CoSi2(111) without adsorbates, its outer trilayer consisting of one Co plane between two Si planes, surface Co atom (bonded to 7 Si, and to I of the adsorbate; 0.5 Å below the adsorbate-free surface's top heavy atom; one of 2 alike) beside intact adsorbed HfI4, adsorption density 0.91 nm⁻² / r²SCAN on r²SCAN+rVV10 geometries (remark: at best metastable, as a reacted form is lower) / net Bader charge of the cobalt atom in the ground state: -0.85 e / atoms-in-molecules (AIM) charge on Co with the core vacancy present and its charge counted: -0.59 e
AlOs in #221, Co diffusion by exchange with a vacancy, substitutional on the Al site, paired with V_Al / r²SCAN / Bader charge on Co at the saddle point: 0.41 e / m_Co at the TS: 2.02 μB / relaxation volume ΔV_rel at the transition state: -0.3 Å³ / d_min(Co-Os) at the TS: 2.52 Å / d_min(Co-Al) at the TS: 2.99 Å
cobalt interstitial in amorphous Si4O5N2, charge: 0, configurational average over supercells / r²SCAN (remark: a learned potential made the glass; charge or spin leaves the guest in some cells) / atoms-in-molecules charge of Co in the pre-migration state: 0.56 e / total spin moment at the initial state (IS) of the hop: 1 μB / d_min(Co–X), X = any atom, migration initial state: 1.85 Å / distortion energy of the amorphous matrix in the initial state of migration: 3.08 eV
single Co interstitial in H-free a-SiOC containing 9% C, q = 0, average of the lowest-energy sites of the cells / r²SCAN (remark: the glass is a bond-switching model) / Bader charge on the Co atom: 0.73 e / net spin magnetization: 2.3 μB
clean TiN(100) surface, Co atom (in C6H5CoO; bonded to 6 C, and to Ti of the surface) of the adsorbed product of the step CoCp(CO)2 → Co(C5H5)(CO)* + CO*, adsorption density 0.86 nm⁻² / r²SCAN on r²SCAN+rVV10 geometries (remark: the product may have lower forms) / net Bader charge of the cobalt atom in the ground state: 0.24 e / atoms-in-molecules (AIM) charge on Co with the core vacancy present and its charge counted: 0.21 e / ΔN_Bader of the adsorbate (core-hole state minus ground state, overestimates charge transfer): 0.80
clean Co(0001), surface Co atom (bonded to 9 Co, and to Ti of the adsorbate; 0.1 Å below the adsorbate-free surface's top heavy atom; one of 2 alike) beside the adsorbed product of the step TiCl3* → TiCl2* + Cl* (earlier: TiCl4 dissociates at its bond to Cl), adsorption density 1.19 nm⁻² / r²SCAN on r²SCAN+rVV10 geometries (remark: the product may have lower forms) / net Bader charge of the cobalt atom in the ground state: -0.32 e / atoms-in-molecules (AIM) charge on Co with the core vacancy present and its charge counted: -0.37 e / ground-state spin moment on the cobalt atom: 1.48 μB / local spin moment of Co in the presence of the core hole: 0.31 μB